Within r²SCAN, a freestanding sheet of SnPb3S2Se2 (remark: doubtful: it includes the strain energy of another functional's geometry) is found to have a mixing energy relative to isostructural Sn2SSe and Pb2SSe sheets of -0.111 meV atom⁻¹.